First-principles data

HSE06 predicts that the complex formed by Si-site Sc and Si-site vanadium in 4H-silicon carbide (4H polytype, charge +1, spin 1/2, on the quasi-cubic site of Si and the quasi-cubic site of Si, about C1 symmetry, nucleus: Si with 4 C at 1.86 to 1.88 Å, 1.86 Å from the atom with the most spin) (remark: the isotropic part lacks core polarization) has a ²⁹Si Fermi contact term of 29.6 MHz and a ²⁹Si dipolar hyperfine coupling T (A∥ = a_iso + 2T) of -0.82 MHz.
DD-PBE0 on HSE06 geometries predicts that the complex formed by substitutional Zn and a Co interstitial defect (Zn_Si–Co_i) in silicon (charge -1, spin 1, about C3v symmetry, nucleus: Si with 4 Si at 2.34 to 2.39 Å and 1 Co at 2.48 Å, 2.48 Å from the atom with the most spin, mean of 3 alike) (remark: the isotropic part lacks core polarization) has a ²⁹Si Fermi contact term of -3.45 MHz and a ²⁹Si dipolar hyperfine coupling T (A∥ = a_iso + 2T) of -0.75 MHz.
DD-PBE0 on HSE06 geometries predicts that P on Si's site next to P on Si's site in Si2N2O (Cmc21) (charge -1, spin 1/2, about C1 symmetry, nucleus: Si with 1 O at 1.63 Å and 3 N at 1.71 to 1.74 Å, 2.98 Å from the atom with the most spin) (remark: this charge is never the stable one; the isotropic part lacks core polarization) has a ²⁹Si Fermi contact term of -54.4 MHz and a ²⁹Si dipolar hyperfine coupling T (A∥ = a_iso + 2T) of -2.65 MHz.
r2SCAN on HSE06 geometries predicts that the complex formed by Si-site Ge and a K interstitial defect (Ge_Si–K_i) in α-quartz silica (P3_221) (charge 0, spin 1/2, about C1 symmetry, nucleus: Si with 4 O at 1.60 to 1.65 Å, 3.3 Å from the atom with the most spin) (remark: this charge is never the stable one; the isotropic part lacks core polarization) has a ²⁹Si Fermi contact term of -4.98 MHz and a ²⁹Si dipolar hyperfine coupling T (A∥ = a_iso + 2T) of -0.66 MHz.
DD-PBE0 on HSE06 geometries gives the complex formed by Hf-site La and Si-site P (La_Hf–P_Si) in hafnon (hafnium silicate) (charge +1, spin 1/2, about C2v symmetry, nucleus: Si with 4 O at 1.61 to 1.62 Å, 4.18 Å from the atom with the most spin, mean of 2 alike) (remark: the isotropic part lacks core polarization) a ²⁹Si Fermi contact term of 8.66 MHz and a ²⁹Si dipolar hyperfine coupling T (A∥ = a_iso + 2T) of -0.48 MHz.
DD-PBE0 on HSE06 geometries gives Si-site Os (Os_Si) in beta-silicon nitride (charge -1, spin 1/2, about Cs symmetry, nucleus: Si with 4 N at 1.67 to 1.78 Å, 2.71 Å from the atom with the most spin) (remark: the isotropic part lacks core polarization) a ²⁹Si Fermi contact term of -3.09 MHz and a ²⁹Si dipolar hyperfine coupling T (A∥ = a_iso + 2T) of -1.45 MHz.
HSE06 predicts that the complex formed by Al-site Si and Al-site Ti (Si_Al–Ti_Al) in aluminum nitride (charge +1, spin 1/2, about C1 symmetry, nucleus: Si with 4 N at 1.75 to 1.78 Å, part of the defect, 3.19 Å from the atom with the most spin) (remark: the isotropic part lacks core polarization) has a ²⁹Si Fermi contact term of -20.0 MHz and a ²⁹Si dipolar hyperfine coupling T (A∥ = a_iso + 2T) of -1.22 MHz.